Computed values

Q: What does PET-OMAD-S (machine-learned potential) give for the orthorhombic MgSiN2 (010) surface (13.0 Å film)?
A: The γ_surf is 2.08 J/m2.

Q: What does optB88-vdW give for the (001) surface of β-Ag2Te [P21/c] (11.4 Å film) (remark: doubtful: it includes the strain energy of another functional's geometry)?
A: The γ_surf is 0.62 J/m2.

Q: What does PBEsol give for the MoW3 (0001) surface [R-3m, no. 166] (3.7 Å film) (remark: doubtful: it includes the strain energy of another functional's geometry)?
A: The γ_surf is 3.68 J/m2.

Q: What does SevenNet-0 (machine-learned potential) give for the wurtzite HgTe (11-20) surface (6.9 Å film)?
A: The γ_surf is 0.06 J/m2.

Task: estimate the revPBE result for the MoW2Si6 (001) surface [C2/m, no. 12] (8.9 Å film) (remark: doubtful: it includes the strain energy of another functional's geometry).
Answer: γ_surf 2.58 J/m2

Task: estimate the PET-OMat-S (machine-learned potential) result for the AlBN2 (11-20) surface [P3m1, no. 156] (7.1 Å film).
Answer: γ_surf 1.01 J/m2

Q: What does PET-OMat-S (machine-learned potential) give for the (001) surface of WGeSi [Cmcm] (9.2 Å film)?
A: The γ_surf is 1.67 J/m2.

Task: estimate the optB86b-vdW result for the AlGaNP (11-20) surface [P3m1, no. 156] (8.7 Å film) (remark: doubtful: it includes the strain energy of another functional's geometry).
Answer: γ_surf 0.52 J/m2